Calculated properties

compound & system & theory & remark & transition level above valence band of orthorhombic HfO2 (+2/0) [eV] & transition level above valence band of orthorhombic HfO2 (0/-1) [eV] & transition level above valence band of orthorhombic HfO2 (-1/-2) [eV] \\
\hline
V_O near the orthorhombic HfO$_{2}$(100)/amorphous SiO$_{2}$ interface & 0.3 Å into orthorhombic HfO$_{2}$ from interface 1, site bonded to 2 Hf + 1 Si & HISS & one site in one model; the same calculation in HSE06 missed its lab check & 4.46 & 5.74 & 5.87 \\